First-principles data

| crystal | symmetry | system | method | remark | result |
|---|---|---|---|---|---|
| intermetallic AgPtCuAl5 | P4mm, No. 99 | - | rSCAN | - | average DOS within approximately ±0.2 eV of the Fermi level 0.276 states/eV per atom |
| V4ZnAlC2 (vanadium zinc aluminum carbide) | P-6m2, No. 187 | +3% uniaxial strain along [1-100], other dimensions held | LDA | - | average DOS within approximately ±0.2 eV of the Fermi level 0.579 states/eV per atom |
| GeHg6La2Si | Amm2, No. 38 | on the lattice of La2Zn6SiGe | PBEsol | - | average DOS within approximately ±0.2 eV of the Fermi level 0.223 states/eV per atom |
| AlTe (aluminum telluride) | Fm-3m, No. 225 | - | N12-SX | - | average DOS within approximately ±0.2 eV of the Fermi level 0.374 states/eV per atom; average Fermi velocity 11.72 10⁵ m/s |
| UFeS3 (uranium iron sulfide) | Cmcm, No. 63 | +1.6% uniaxial strain along [001] | LDA | - | average DOS within approximately ±0.2 eV of the Fermi level 1.399 states/eV per atom; electron spin polarization in an energy window around EF 85.84 %; largest local spin magnetic moment μ_spin 1.572 μB; strain energy Es 1.594 meV per atom; uniaxial stress (tension positive) 1.925 GPa |
| SrRh2O6 (strontium rhodium oxide) | P-31m, No. 162 | - | LDA | doubtful: the result may owe much to the strain of another method's geometry | average DOS within approximately ±0.2 eV of the Fermi level 1.225 states/eV per atom |
| intermetallic TiWMn | I4mm, No. 107 | +2% biaxial strain in the (110) plane | r2SCAN | - | average DOS within approximately ±0.2 eV of the Fermi level 0.394 states/eV per atom; average Fermi velocity 5.315 10⁵ m/s; strain energy Es 12.39 meV per atom; mean in-plane normal stress in the tension-positive convention 6.959 GPa |
| VFe2S4 (vanadium iron sulfide) | Cm, No. 8 | - | PBEsol | - | average DOS within approximately ±0.2 eV of the Fermi level 0.612 states/eV per atom |
| CCuN2 | P63/mmc, No. 194 | - | HSE06 | - | average DOS within approximately ±0.2 eV of the Fermi level 0.476 states/eV per atom |
| intermetallic CaTiIrAl | P4/nmm, No. 129 | -0.5% biaxial strain in the (110) plane | SCAN+rVV10 | doubtful: the average over energy may be far from the value at the Fermi level itself, and can even change the other way | average DOS within approximately ±0.2 eV of the Fermi level 0.289 states/eV per atom |
| D022 InPd3 | - | - | PBEsol | - | average DOS within approximately ±0.2 eV of the Fermi level 0.439 states/eV per atom; average Fermi velocity 5.954 10⁵ m/s |
| HfNbF6 | Fm-3m | - | r2SCAN-L | - | average DOS within approximately ±0.2 eV of the Fermi level 1.388 states/eV per atom |